Relaxed structures from a DFT study of CH2OH adsorbed on Ir(211) precovered with 1.8 CH2CHCH2 per nm²

They can include metastable forms and reference structures, such as a clean host or a free molecule. Learned potentials proposed many of the starting structures, and made any amorphous part.

A slab (C7H13Ir72O), relaxed in rev-vdW-DF2 with the first 36 atoms held:
93
Lattice="10.5678 0 0 -2.1136 10.3543 0 0 0 25" pbc="T T F"
Ir 9.511 0.863 6
Ir 7.397 2.589 6
Ir 5.284 4.314 6
Ir 3.17 6.04 6
Ir 1.057 7.766 6
Ir -1.057 9.492 6
Ir 3.523 0 6.788
Ir 1.409 1.726 6.788
Ir -0.705 3.451 6.788
Ir 7.75 5.177 6.788
Ir 5.636 6.903 6.788
Ir 3.523 8.629 6.788
Ir 5.988 0.863 7.575
Ir 3.875 2.589 7.575
Ir 1.761 4.314 7.575
Ir -0.352 6.04 7.575
Ir 8.102 7.766 7.575
Ir 5.988 9.492 7.575
Ir 0 0 8.363
Ir 8.454 1.726 8.363
Ir 6.341 3.451 8.363
Ir 4.227 5.177 8.363
Ir 2.114 6.903 8.363
Ir 0 8.629 8.363
Ir 2.466 0.863 9.151
Ir 0.352 2.589 9.151
Ir 8.806 4.314 9.151
Ir 6.693 6.04 9.151
Ir 4.579 7.766 9.151
Ir 2.466 9.492 9.151
Ir 7.045 0 9.938
Ir 4.932 1.726 9.938
Ir 2.818 3.451 9.938
Ir 0.705 5.177 9.938
Ir -1.409 6.903 9.938
Ir 7.045 8.629 9.938
Ir 9.497 0.845 10.708
Ir 7.379 2.567 10.712
Ir 5.267 4.292 10.714
Ir 3.154 6.016 10.71
Ir 1.039 7.744 10.716
Ir -1.073 9.47 10.715
Ir 1.397 1.708 11.459
Ir 9.848 3.43 11.466
Ir 7.736 5.158 11.46
Ir 5.623 6.881 11.456
Ir 3.505 8.607 11.455
Ir 1.397 10.332 11.462
Ir 5.984 0.874 12.307
Ir 3.887 2.596 12.272
Ir 1.766 4.341 12.3
Ir -0.345 6.051 12.282
Ir 8.129 7.77 12.297
Ir 5.994 9.513 12.256
Ir 0.012 0.008 13.119
Ir 8.465 1.742 13.11
Ir 6.347 3.463 13.118
Ir 4.238 5.186 13.124
Ir 2.121 6.908 13.119
Ir 0.014 8.638 13.125
Ir 2.461 0.843 13.775
Ir 0.353 2.574 13.79
Ir 8.787 4.299 13.775
Ir 6.685 6.023 13.781
Ir 4.567 7.741 13.767
Ir 2.472 9.463 13.772
Ir 2.776 3.36 14.54
Ir 6.961 8.578 14.533
Ir 4.897 10.288 14.525
Ir 4.914 1.682 14.578
Ir 0.667 5.102 14.556
Ir 9.089 6.87 14.57
H 8.788 1.213 15.822
O 8.329 0.46 16.277
C 7.149 9.678 16.276
C 4.852 2.927 16.426
H 5.776 3.514 16.382
H 1.773 6.689 16.426
H -0.158 8.334 16.414
H 8.168 10.063 16.427
C 3.59 3.681 16.452
C 1.074 5.844 16.479
C -0.874 7.505 16.488
H 3.723 4.762 16.597
C -0.329 6.176 16.61
C 4.945 1.535 16.729
H -0.979 5.409 17.04
H 4.057 1.009 17.093
H 5.896 1.143 17.098
H 2.839 3.263 17.143
H 1.421 5.026 17.116
H 8.819 7.721 17.107
H 6.827 9.044 17.118

A slab (C7H13Ir72O), relaxed in rev-vdW-DF2 with the first 36 atoms held:
93
Lattice="10.5678 0 0 -2.1136 10.3543 0 0 0 25" pbc="T T F"
Ir 9.511 0.863 6
Ir 7.397 2.589 6
Ir 5.284 4.314 6
Ir 3.17 6.04 6
Ir 1.057 7.766 6
Ir -1.057 9.492 6
Ir 3.523 0 6.788
Ir 1.409 1.726 6.788
Ir -0.705 3.451 6.788
Ir 7.75 5.177 6.788
Ir 5.636 6.903 6.788
Ir 3.523 8.629 6.788
Ir 5.988 0.863 7.575
Ir 3.875 2.589 7.575
Ir 1.761 4.314 7.575
Ir -0.352 6.04 7.575
Ir 8.102 7.766 7.575
Ir 5.988 9.492 7.575
Ir 0 0 8.363
Ir 8.454 1.726 8.363
Ir 6.341 3.451 8.363
Ir 4.227 5.177 8.363
Ir 2.114 6.903 8.363
Ir 0 8.629 8.363
Ir 2.466 0.863 9.151
Ir 0.352 2.589 9.151
Ir 8.806 4.314 9.151
Ir 6.693 6.04 9.151
Ir 4.579 7.766 9.151
Ir 2.466 9.492 9.151
Ir 7.045 0 9.938
Ir 4.932 1.726 9.938
Ir 2.818 3.451 9.938
Ir 0.705 5.177 9.938
Ir -1.409 6.903 9.938
Ir 7.045 8.629 9.938
Ir 9.497 0.846 10.71
Ir 7.381 2.567 10.712
Ir 5.266 4.292 10.717
Ir 3.153 6.016 10.718
Ir 1.041 7.742 10.716
Ir -1.07 9.473 10.713
Ir 1.396 1.712 11.463
Ir 9.853 3.429 11.467
Ir 7.737 5.159 11.458
Ir 5.621 6.878 11.457
Ir 3.508 8.611 11.454
Ir 1.397 10.331 11.46
Ir 5.983 0.876 12.308
Ir 3.885 2.602 12.277
Ir 1.755 4.339 12.312
Ir -0.343 6.046 12.275
Ir 8.119 7.786 12.274
Ir 5.993 9.51 12.255
Ir 0.012 0 13.12
Ir 8.465 1.743 13.116
Ir 6.352 3.465 13.116
Ir 4.232 5.187 13.128
Ir 2.12 6.911 13.127
Ir 0.013 8.634 13.124
Ir 2.464 0.838 13.775
Ir 0.35 2.561 13.791
Ir 8.791 4.298 13.778
Ir 6.695 6.028 13.782
Ir 4.561 7.742 13.768
Ir 2.47 9.461 13.772
Ir 2.775 3.348 14.543
Ir 9.092 6.832 14.534
Ir 6.961 8.568 14.532
Ir 4.903 10.289 14.526
Ir 4.922 1.683 14.579
Ir 0.667 5.141 14.591
H 8.809 1.179 15.838
O 8.344 0.429 16.29
C 7.158 9.641 16.287
C 4.863 2.937 16.422
H 5.769 3.551 16.363
H 8.179 10.02 16.444
C 3.578 3.649 16.463
C 0.467 6.413 16.456
H 1.423 6.949 16.462
C -0.755 7.232 16.456
H 3.669 4.73 16.64
H -0.57 8.309 16.566
C 4.997 1.55 16.729
C 0.464 5.013 16.729
H -0.483 4.542 17.017
H 4.127 1.004 17.11
H 5.961 1.181 17.085
H 2.846 3.179 17.141
H 9.03 6.877 17.146
H 6.834 9 17.121
H 1.348 4.571 17.186

A slab (C7H13Ir72O), relaxed in rev-vdW-DF2 with the first 36 atoms held:
93
Lattice="10.5678 0 0 -2.1136 10.3543 0 0 0 25" pbc="T T F"
Ir 9.511 0.863 6
Ir 7.397 2.589 6
Ir 5.284 4.314 6
Ir 3.17 6.04 6
Ir 1.057 7.766 6
Ir -1.057 9.492 6
Ir 3.523 0 6.788
Ir 1.409 1.726 6.788
Ir -0.705 3.451 6.788
Ir 7.75 5.177 6.788
Ir 5.636 6.903 6.788
Ir 3.523 8.629 6.788
Ir 5.988 0.863 7.575
Ir 3.875 2.589 7.575
Ir 1.761 4.314 7.575
Ir -0.352 6.04 7.575
Ir 8.102 7.766 7.575
Ir 5.988 9.492 7.575
Ir 0 0 8.363
Ir 8.454 1.726 8.363
Ir 6.341 3.451 8.363
Ir 4.227 5.177 8.363
Ir 2.114 6.903 8.363
Ir 0 8.629 8.363
Ir 2.466 0.863 9.151
Ir 0.352 2.589 9.151
Ir 8.806 4.314 9.151
Ir 6.693 6.04 9.151
Ir 4.579 7.766 9.151
Ir 2.466 9.492 9.151
Ir 7.045 0 9.938
Ir 4.932 1.726 9.938
Ir 2.818 3.451 9.938
Ir 0.705 5.177 9.938
Ir -1.409 6.903 9.938
Ir 7.045 8.629 9.938
Ir 9.497 0.846 10.71
Ir 7.381 2.567 10.712
Ir 5.266 4.292 10.717
Ir 3.153 6.016 10.718
Ir 1.041 7.742 10.716
Ir -1.07 9.473 10.713
Ir 1.396 1.712 11.463
Ir 9.853 3.429 11.467
Ir 7.737 5.159 11.458
Ir 5.621 6.878 11.457
Ir 3.508 8.611 11.454
Ir 1.397 10.331 11.46
Ir 5.983 0.876 12.308
Ir 3.884 2.602 12.277
Ir 1.755 4.339 12.313
Ir -0.343 6.046 12.275
Ir 8.119 7.786 12.274
Ir 5.992 9.51 12.256
Ir 0.012 0 13.12
Ir 8.465 1.743 13.116
Ir 6.352 3.465 13.116
Ir 4.232 5.187 13.128
Ir 2.12 6.911 13.127
Ir 0.013 8.634 13.124
Ir 2.464 0.838 13.776
Ir 0.35 2.559 13.79
Ir 8.79 4.298 13.777
Ir 6.695 6.028 13.782
Ir 4.562 7.742 13.768
Ir 2.47 9.462 13.772
Ir 2.774 3.348 14.543
Ir 9.094 6.832 14.534
Ir 6.962 8.568 14.532
Ir 4.903 10.289 14.527
Ir 4.924 1.685 14.58
Ir 0.664 5.14 14.591
H 8.812 1.178 15.838
O 8.347 0.428 16.291
C 7.16 9.639 16.288
C 4.861 2.951 16.418
H 5.761 3.572 16.35
C -0.736 7.232 16.45
H 8.181 10.017 16.444
C 3.57 3.652 16.465
C 0.474 6.394 16.46
H 1.439 6.913 16.484
H 3.653 4.732 16.645
H -0.534 8.307 16.551
C 5.009 1.565 16.729
C 0.441 4.992 16.727
H -0.517 4.539 17
H 4.148 1.013 17.119
H 5.98 1.209 17.081
H 2.844 3.173 17.143
H 9.044 6.897 17.143
H 6.834 8.999 17.122
H 1.312 4.528 17.186

A slab (C7H13Ir72O), relaxed in rev-vdW-DF2 with the first 36 atoms held:
93
Lattice="10.5678 0 0 -2.1136 10.3543 0 0 0 25" pbc="T T F"
Ir 9.511 0.863 6
Ir 7.397 2.589 6
Ir 5.284 4.314 6
Ir 3.17 6.04 6
Ir 1.057 7.766 6
Ir -1.057 9.492 6
Ir 3.523 0 6.788
Ir 1.409 1.726 6.788
Ir -0.705 3.451 6.788
Ir 7.75 5.177 6.788
Ir 5.636 6.903 6.788
Ir 3.523 8.629 6.788
Ir 5.988 0.863 7.575
Ir 3.875 2.589 7.575
Ir 1.761 4.314 7.575
Ir -0.352 6.04 7.575
Ir 8.102 7.766 7.575
Ir 5.988 9.492 7.575
Ir 0 0 8.363
Ir 8.454 1.726 8.363
Ir 6.341 3.451 8.363
Ir 4.227 5.177 8.363
Ir 2.114 6.903 8.363
Ir 0 8.629 8.363
Ir 2.466 0.863 9.151
Ir 0.352 2.589 9.151
Ir 8.806 4.314 9.151
Ir 6.693 6.04 9.151
Ir 4.579 7.766 9.151
Ir 2.466 9.492 9.151
Ir 7.045 0 9.938
Ir 4.932 1.726 9.938
Ir 2.818 3.451 9.938
Ir 0.705 5.177 9.938
Ir -1.409 6.903 9.938
Ir 7.045 8.629 9.938
Ir 9.495 0.839 10.72
Ir 7.381 2.563 10.715
Ir 5.267 4.292 10.708
Ir 3.153 6.019 10.713
Ir 1.041 7.749 10.711
Ir -1.073 9.476 10.714
Ir 1.396 1.71 11.461
Ir 9.847 3.433 11.461
Ir 7.734 5.156 11.458
Ir 5.62 6.886 11.463
Ir 3.512 8.609 11.461
Ir 1.398 10.338 11.458
Ir 6.011 0.865 12.279
Ir 3.882 2.618 12.299
Ir 1.759 4.332 12.281
Ir -0.322 6.048 12.278
Ir 8.116 7.777 12.266
Ir 5.99 9.498 12.327
Ir 0.016 0.018 13.126
Ir 8.463 1.739 13.124
Ir 6.349 3.455 13.118
Ir 4.229 5.181 13.122
Ir 2.119 6.915 13.121
Ir 0.017 8.643 13.125
Ir 2.465 0.854 13.784
Ir 0.332 2.575 13.772
Ir 8.795 4.306 13.777
Ir 6.662 6 13.766
Ir 4.554 7.734 13.772
Ir 2.465 9.474 13.777
Ir 4.88 1.642 14.536
Ir 2.757 3.378 14.547
Ir 9.061 6.846 14.534
Ir 7.013 8.56 14.53
Ir 0.625 5.166 14.574
Ir 4.918 10.304 14.597
H -0.858 9.398 15.936
C 8.513 7.908 16.217
H 7.304 8.41 16.244
H 1.977 6.695 16.349
C 6.879 1.256 16.437
H 7.803 1.841 16.384
C 5.62 2.008 16.461
C 3.066 4.134 16.482
H 3.809 4.943 16.453
C 1.222 5.909 16.471
H 5.747 3.09 16.598
C 1.68 4.557 16.616
O -1.193 8.874 16.701
C 4.858 10.222 16.75
H 8.281 7.205 17.037
H 4.862 1.592 17.144
H 3.358 3.304 17.134
H 0.99 3.832 17.056
H 0.35 6.214 17.054
H 3.963 9.698 17.1
H 5.798 9.847 17.158

A slab (C7H13Ir72O), relaxed in rev-vdW-DF2 with the first 36 atoms held:
93
Lattice="10.5678 0 0 -2.1136 10.3543 0 0 0 25" pbc="T T F"
Ir 9.511 0.863 6
Ir 7.397 2.589 6
Ir 5.284 4.314 6
Ir 3.17 6.04 6
Ir 1.057 7.766 6
Ir -1.057 9.492 6
Ir 3.523 0 6.788
Ir 1.409 1.726 6.788
Ir -0.705 3.451 6.788
Ir 7.75 5.177 6.788
Ir 5.636 6.903 6.788
Ir 3.523 8.629 6.788
Ir 5.988 0.863 7.575
Ir 3.875 2.589 7.575
Ir 1.761 4.314 7.575
Ir -0.352 6.04 7.575
Ir 8.102 7.766 7.575
Ir 5.988 9.492 7.575
Ir 0 0 8.363
Ir 8.454 1.726 8.363
Ir 6.341 3.451 8.363
Ir 4.227 5.177 8.363
Ir 2.114 6.903 8.363
Ir 0 8.629 8.363
Ir 2.466 0.863 9.151
Ir 0.352 2.589 9.151
Ir 8.806 4.314 9.151
Ir 6.693 6.04 9.151
Ir 4.579 7.766 9.151
Ir 2.466 9.492 9.151
Ir 7.045 0 9.938
Ir 4.932 1.726 9.938
Ir 2.818 3.451 9.938
Ir 0.705 5.177 9.938
Ir -1.409 6.903 9.938
Ir 7.045 8.629 9.938
Ir 9.493 0.842 10.716
Ir 7.386 2.568 10.711
Ir 5.27 4.293 10.715
Ir 3.153 6.018 10.714
Ir 1.038 7.744 10.713
Ir -1.075 9.471 10.718
Ir 1.396 1.707 11.463
Ir 9.853 3.436 11.459
Ir 7.735 5.158 11.458
Ir 5.623 6.885 11.458
Ir 3.508 8.608 11.461
Ir 1.394 10.335 11.456
Ir 6 0.871 12.261
Ir 3.877 2.616 12.287
Ir 1.779 4.32 12.283
Ir -0.334 6.058 12.315
Ir 8.103 7.789 12.28
Ir 5.993 9.499 12.315
Ir 0.012 0.015 13.119
Ir 8.465 1.748 13.13
Ir 6.346 3.446 13.133
Ir 4.24 5.187 13.123
Ir 2.127 6.912 13.118
Ir 0.003 8.641 13.13
Ir 2.469 0.856 13.779
Ir 0.342 2.571 13.771
Ir 8.797 4.297 13.781
Ir 6.678 6.013 13.767
Ir 4.576 7.741 13.775
Ir 2.446 9.463 13.768
Ir 9.078 6.82 14.55
Ir 4.891 10.309 14.506
Ir 4.892 1.617 14.554
Ir 2.817 3.378 14.572
Ir 0.649 5.122 14.553
Ir 6.999 8.608 14.58
H 4.062 4.991 16.343
H 2.076 6.541 16.333
C 1.381 5.697 16.436
H 8.386 10.121 16.354
C 5.581 1.475 16.498
C 3.396 4.127 16.459
C 7.539 9.436 16.476
C 1.989 4.391 16.601
C -1.419 7.455 16.551
C 7.812 8.045 16.646
O 6.473 0.295 16.666
H 6.222 2.333 16.749
H -0.59 8.17 16.663
H 3.78 9.872 16.8
H 6.67 9.868 16.977
H 3.805 3.33 17.085
H 1.375 3.617 17.07
H 0.543 5.907 17.105
H 7.028 7.41 17.071
H 4.757 1.376 17.223
H -1.292 6.564 17.178
